Calculations on the Pb$_{Sn}$ defect (site 2 of 5) in ZnSn$_{7}$O$_{8}$ [Amm2] (1 in 14) with HSE06+D3(BJ) (remark: doubtful: it includes the strain energy of another functional's geometry) yield a substitution energy of 0.46 eV. Calculations on CuBaBSe$_{3}$ (0 0 1) [C2/m] (14.1 Å film) with r2SCAN yield a surface energy of 0.16 J/m2. With TASK, we obtain for the neutral H$_{i}$ defect in PdLiRbF$_{6}$ [P312] (27-atom cell) a total magnetic moment per cell of 1 Bohr magnetons and a largest on-site spin moment of 0.715 Bohr magnetons. With HSE06, we obtain for the neutral In$_{P}$ defect (site 2 of 3) in ordered InP$_{0.5}$As$_{0.5}$ [Pmm2] (32-atom cell, from the pure elements) (remark: doubtful: it includes the strain energy of another functional's geometry) an E$_{form}$ of 2.83 eV. Calculations on the (10-10) surface of K5CuSb2 [R-3m] (5.1 Å film) with PBEsol yield a surface energy of 0.29 J/m2. With MACE-MPA-0+D3(BJ) (machine-learned potential), we obtain for Cd$_{3}$MgTeSe$_{3}$ [R3m] a ΔE$_{f}$ of -0.66 eV/atom. With BEEF-vdW, we obtain for the neutral V$_{La}$ defect (next to 2 Pt, 1 S and 3 Se) in PtLa$_{6}$Se$_{3}$S$_{2}$ [P-1] (36-atom cell, from the pure elements) (remark: doubtful: it includes the strain energy of another functional's geometry) an E$_{form}$ of 2.61 eV. Calculations on RuRb$_{2}$Cl$_{5}$Br (1 0 0) [I4mm] (7.0 Å film) with WC (remark: doubtful: it includes the strain energy of another functional's geometry) yield a surface energy of 0.14 J/m2. Calculations on a (010) surface slab of RuMo$_{2}$Nb$_{3}$ (about 14 Å thick ({110} on the underlying cubic axes), with Pt for the outermost Ru) with LDA yield a work function φ of 4.70 eV. With r²SCAN+rVV10, we obtain for Sn$_{2}$Mg$_{2}$GeO$_{8}$ (1 0 0) [C2/m] (15.0 Å film) an ionization energy of 6.38 eV. With PBEsol, we obtain for the neutral Ni$_{Mg}$ defect (next to 3 Hf, 1 Mg and 12 Ni) in Ni$_{8}$HfMg$_{3}$ [Cm] (36-atom cell) a density of electronic states g(E) within roughly 0.4 eV on either side of the Fermi level of 0.955 states/eV per atom. With LDA, we obtain for AuCsSe$_{3}$ (0 1 0) [C2/c] (13.1 Å film) (remark: doubtful: it includes the strain energy of another functional's geometry) a surface energy of 0.30 J/m2. With HSE12, we obtain for Hg$_{2}$CdMgTe$_{4}$ (11-20) [R3m] (9.2 Å film) an ionization energy of 5.80 eV. Calculations on the Zr$_{Ta}$ defect (3-fold site) in NbTa$_{2}$N$_{3}$ [P-6] (1 in 12) with PBEsol yield a substitution energy of -0.83 eV. With HISS, we obtain for the (110) surface of Ru4PdSi5 [P4/mmm] (8.3 Å film) a work function φ of 5.07 eV. With HSE06, we obtain for AuCuCs$_{2}$Cl$_{6}$ [I4/mmm] a computed direct band gap of 1.570 eV and a hole effective mass (harmonic mean over directions) of 0.611 m_0.